Computed values

At the TASK level, an O vacancy with added H near the interface of amorphous Hf0.5Zr0.5O2 on amorphous SiO2 (0.3 Å into the amorphous Hf0.5Zr0.5O2 from interface 1) (remark: one site in one model; one charge is only metastable; the passivant doesn't stay bonded at the defect; includes a wider rearrangement of the stack; the same calculation in HSE06 missed its lab check) shows a transition level above valence band of amorphous Hf0.5Zr0.5O2 (+2/+1) of -1.12 eV.